DFT results

crystal; symmetry; case; method; remark; result
zinc-blende GaAs; F-43m; vacancy of Ga, charge -2, spin 1/2, about C3v symmetry, nucleus: As with 3 Ga at 2.45 to 2.46 Å, with the most spin; HSE06; "sensitive to the k-mesh; the isotropic part lacks core polarization; in a test radical the isotropic part was over 25% off the all-electron value"; "Fermi contact hyperfine constant of ⁷⁵As 375 MHz; ⁷⁵As anisotropic hyperfine constant b (A∥ = a + 2b) 175 MHz"
the gas-phase oxidative addition IrCl(CO)3 + HCl → IrHCl2(CO)3; -; -; transition-state theory with Eckart tunneling on PBE0-D3(BJ)//ωB97X-D3(BJ); "the same calculation in ωB97M-V missed its lab check on rates; may be far slower at low pressure"; "log10 of the bimolecular rate constant in cm³/(molecule·s) at 100 °C (high-pressure limit) -24.3; log10 of the bimolecular rate constant in cm³/(molecule·s) at 200 °C (high-pressure limit) -22.0; log10 of the bimolecular rate constant in cm³/(molecule·s) at 300 °C (high-pressure limit) -20.5; log10 of the bimolecular rate constant in cm³/(molecule·s) at 400 °C (high-pressure limit) -19.3"